an isolated pair of neutral F and Sr atoms, lowest electronic state found, head-on collision, by centre-of-mass energy | scalar-relativistic r²SCAN (remark: not checked against measurements) | minimum approach distance at an energy of 1 eV 1.471 angstrom | minimum approach distance at an energy of 3 eV 1.419 angstrom | minimum approach distance at an energy of 10 eV 1.291 angstrom | minimum approach distance at an energy of 30 eV 1.098 angstrom | minimum approach distance at an energy of 100 eV 0.864 angstrom | minimum approach distance at an energy of 300 eV 0.661 angstrom
an isolated pair of neutral F and Mn atoms, lowest electronic state found, head-on collision, by centre-of-mass energy | scalar-relativistic MP2 (remark: not checked against measurements) | minimum approach distance at an energy of 1 eV 1.349 angstrom | minimum approach distance at an energy of 3 eV 1.294 angstrom | minimum approach distance at an energy of 10 eV 1.174 angstrom | minimum approach distance at an energy of 30 eV 0.995 angstrom | minimum approach distance at an energy of 100 eV 0.753 angstrom | minimum approach distance at an energy of 300 eV 0.564 angstrom